First-principles data

Ca₂MgAu₃Al₄ [P-4m2, tetragonal]; r²SCAN; C_abs/V of a small sphere in water (400–700 nm): 26 μm²/μm³; C_abs/V of a small sphere in water (700–1350 nm): 5.0 μm²/μm³
LaNi₂Al₁₀ [Cmcm, orthorhombic]; r²SCAN; C_abs/V of a small sphere in water (400–700 nm): 11 μm²/μm³; C_abs/V of a small sphere in water (700–1350 nm): 3.1 μm²/μm³
Ba₂AgAu [P2₁/m, monoclinic]; r²SCAN; C_abs/V of a small sphere in water (400–700 nm): 37 μm²/μm³; C_abs/V of a small sphere in water (700–1350 nm): 7.9 μm²/μm³
Ca2LaRhPt2Pb3 [Amm2]; r²SCAN; C_abs/V of a small sphere in water (400–700 nm): 15 μm²/μm³; C_abs/V of a small sphere in water (700–1350 nm): 5.1 μm²/μm³